At the DFT (PBEsol) level, Ag3PS2Te2 (C2) shows a lowest optical phonon frequency at Γ (imaginary shown as negative) of 33.12 cm-1.

According to PBEsol+DMFT, CaRu2S4O2 (C2) has a largest paramagnetic-state d-shell local moment at long times of 0.294 μ_B, a largest instantaneous d-shell magnetic moment of 1.597 μ_B and a ratio of the quasiparticle effective mass to the band mass of 1.224.

At the DFT (PBEsol) level, ZrSnO4 (C2/c) shows a low-frequency dielectric constant of 23.3.

At the DFT (PBEsol) level, ordered Si0.25Ge0.75O2 (P-4) ((001) biaxial strain, ε = +2.4%) shows a calculated bandgap energy of 4.08 eV.